First-principles data

TaRuNiZn (F-43m) | r²SCAN | energy of formation -0.28 eV per atom
Mg2PI (R3m) | PET-OMAD-S (machine-learned potential) | energy of formation -0.77 eV per atom
In6P2As3Sb (Pmm2) | mTASK | hole mass (harmonic mean over directions) 0.118 m_e
Sc9Hf2Zr (Immm), -0.75% uniaxial strain along [010] | GGA-PBEsol | density of states within about 0.4 eV of the Fermi level 1.471 states/eV per atom | energy relative to the unstrained cell 0.052 meV/atom | uniaxial stress, positive in tension -0.393 GPa
MnAlSi (I4mm) | GGA-PBEsol (remark: doubtful) | hole mass (harmonic mean over directions) 1.069 m_e
ordered MgSe0.5Te0.5 (R-3m), -2.4% biaxial strain in the (0001) plane | HSE | theoretical band gap 0.94 eV
ordered Sn0.25Si0.25Ge0.5 (P3m1), at 6 GPa | r²SCAN | change in volume -7.376 %
rock-salt TiN (Fm-3m), +1.2% biaxial strain in the (111) plane | r²SCAN-L | density of states within about 0.2 eV of the Fermi level 0.447 states/eV per atom | mean Fermi velocity 6.635 10⁵ m/s | energy relative to the unstrained cell 4.573 meV/atom | mean in-plane stress, positive in tension 6.662 GPa
Ge3Si2C (P3m1), -0.5% biaxial strain in the (10-10) plane | DFT-LDA | volume 17.6 Å³ per atom
Sc4Se3SCl4 (Fmm2), +1% biaxial strain in the (001) plane | SevenNet-l3i5+D3(BJ) (machine-learned potential) (remark: without LO-TO splitting) | top optical phonon 309 cm⁻¹
Nb9Fe2Ru (C2/m) | GGA-PBEsol | density 9.166 g/cm³ | mean distance to the nearest neighbour 2.722 Å | lattice constant a 8.969 Å | lattice constant b 6.317 Å | lattice constant c 7.065 Å | β of the conventional cell 108.3 °
Mg2AgGaTe4 (I-42m), +1.5% uniaxial strain along [001] | HSE | theoretical smallest direct gap 2.147 eV | energy relative to the unstrained cell 0.602 meV/atom | uniaxial stress, positive in tension 0.406 GPa
AgSn4 (Ccce) | BEEF-vdW (remark: doubtful) | density of states within about 0.2 eV of the Fermi level 0.477 states/eV per atom
In4S2Te3Se (P1), +2% biaxial strain in the (010) plane, other dimensions held | r²SCAN | energy relative to the unstrained cell 4.027 meV/atom | mean in-plane stress, positive in tension 0.926 GPa
RbY2AgS4 (P-6m2) | DFT-LDA | volume 22.7 Å³ per atom
SrMoF6 (R-3) | optB88-vdW | density of states within about 0.2 eV of the Fermi level 0.965 states/eV per atom | spin polarisation near the Fermi level 100 % | largest spin moment on one atom 1.710 μB
Ni4Ag (Immm) | SevenNet-l3i5 (machine-learned potential) (remark: doubtful: it relaxed to a cell whose proportions differ from the given one's by over 8%) | highest zone-centre vibration of the computed cell 273.4 cm⁻¹
BaPdZn2 (R3m) | PET-OMAD-S (machine-learned potential) (remark: without LO-TO splitting) | top optical phonon 201 cm⁻¹
TiIrMgAl (F-43m) | PET-MAD-S 1.6 (machine-learned potential) | energy of formation -0.63 eV per atom
ordered V3W0.5Mo0.5 (Amm2) | r²SCAN | lattice constant a 4.287 Å | lattice constant b 6.058 Å | lattice constant c 8.531 Å | density 8.776 g/cm³ | mean distance to the nearest neighbour 2.578 Å
TiCoGe (P-62m), +1.2% biaxial strain in the (0001) plane | BEEF-vdW (remark: doubtful: the average over energy may be far from the value at the Fermi level itself, and can even change the other way) | density of states within about 0.2 eV of the Fermi level 0.808 states/eV per atom
LaZnPO (R-3m) | HSE03 | volume 18.5 Å³ per atom
TaSi4C3Ge2 (Cm) | GFN1-xTB (tight binding) (remark: doubtful: it relaxed to a cell whose proportions differ from the given one's by over 8%) | volume 14.7 Å³ per atom
TaRh2Ni (P4/mmm) | optB88-vdW | theoretical band gap 0.00 eV